NbW2S5Te (Cm, monoclinic); GFN1-xTB (tight binding); density of electronic states g(E) within roughly 0.4 eV on either side of the Fermi level: 0.580 states/eV per atom
Ta3Nb2TiC6 (P1), neutral Ta vacancy (site 2 of 3), 24-atom cell; GGA-PBEsol (remark: doubtful: it relaxed to a cell whose proportions differ from the given one's by over 8%); density of electronic states g(E) within roughly 0.4 eV on either side of the Fermi level: 0.283 states/eV per atom
Co2AlSi2 (P-3m1, trigonal), Sb on the Si site (SbSi), 1 in 18; DFT-LDA; density of electronic states g(E) within roughly 0.4 eV on either side of the Fermi level: 0.313 states/eV per atom
Hf3In4 (P4/mbm, tetragonal); DFT-LDA; density of electronic states g(E) within roughly 0.4 eV on either side of the Fermi level: 0.707 states/eV per atom
Ir7In (Fm-3m, cubic); HISS; density of electronic states g(E) within roughly 0.4 eV on either side of the Fermi level: 0.491 states/eV per atom
TiNbAl2 (P4/mmm, tetragonal); r2SCAN meta-GGA; density of electronic states g(E) within roughly 0.4 eV on either side of the Fermi level: 0.565 states/eV per atom
Ti3NbGe8 (C222, orthorhombic); r2SCAN+SOC; density of electronic states g(E) within roughly 0.4 eV on either side of the Fermi level: 0.310 states/eV per atom
In7GeN6As2 (P1, triclinic), close pair; r2SCAN+D3(BJ); density of electronic states g(E) within roughly 0.4 eV on either side of the Fermi level: 0.081 states/eV per atom
ScRh6Ga5 (C2/m), Ge substituting for Ga (site 3 of 3), 1 in 15; GGA-PBEsol; density of electronic states g(E) within roughly 0.4 eV on either side of the Fermi level: 0.433 states/eV per atom
Y5Ir4Pd (P4/mmm); MS-PBEl; density of electronic states g(E) within roughly 0.4 eV on either side of the Fermi level: 0.469 states/eV per atom
YCoBN (P4/nmm, tetragonal), neutral Y interstitial (Y(i)), 32-atom cell; MVS; density of electronic states g(E) within roughly 0.4 eV on either side of the Fermi level: 0.329 states/eV per atom
Zr2Co2Al (P4/mbm, tetragonal), neutral O interstitial (O(i)), 30-atom cell; r2SCAN+rVV10; density of electronic states g(E) within roughly 0.4 eV on either side of the Fermi level: 0.795 states/eV per atom